According to r²SCAN, CuAuGa2O4 [P-6m2] (temp. 300 K) has a median free path (heat carriers) of 86 nm, a median speed (heat carriers) of 2.8 km/s and a median lifetime (heat carriers) of 29 ps.
At the r²SCAN+U level, LiVO2 [C2/m] (at 600 K) shows a median free path (heat carriers) of 4.6 nm, a median speed (heat carriers) of 4.3 km/s and a median lifetime (heat carriers) of 1.1 ps.
According to r²SCAN+rVV10, CaLaPS [R3m] (temp. 600 K) has a median free path (heat carriers) of 16 nm, a median speed (heat carriers) of 2.5 km/s and a median lifetime (heat carriers) of 5.4 ps.
According to r²SCAN, NdBi2O4Br [P4/mmm] (temp. 300 K) has a median free path (heat carriers) of 37 nm, a median speed (heat carriers) of 2.1 km/s and a median lifetime (heat carriers) of 16 ps.
At the r²SCAN+rVV10 level, CsGa3S5 [P21/c] (at 600 K) shows a median free path (heat carriers) of 12 nm, a median speed (heat carriers) of 1.7 km/s and a median lifetime (heat carriers) of 6.9 ps.
According to r²SCAN+U, NiTi4(PO4)6 [R-3] (temp. 600 K) has a median free path (heat carriers) of 8.6 nm, a median speed (heat carriers) of 3.5 km/s and a median lifetime (heat carriers) of 1.5 ps.
At the r²SCAN+rVV10 level, VO2F [Pnma] (at 600 K) shows a median free path (heat carriers) of 3.0 nm, a median speed (heat carriers) of 2.9 km/s and a median lifetime (heat carriers) of 1.1 ps.
According to r²SCAN, AuGaS2 [R-3m] (at 600 K) has a median free path (heat carriers) of 23 nm, a median speed (heat carriers) of 2.8 km/s and a median lifetime (heat carriers) of 7.5 ps.